Calculated properties

crystal & theory & remark & segregation energy from its most stable site in bulk Ir (negative if bound) [eV] \\
\hline
Sb diffusion within the Σ5 symmetric tilt grain boundary with (210) boundary plane and [001] tilt axis in fcc Ir & r2SCAN & this method missed its lab check & -1.24 \\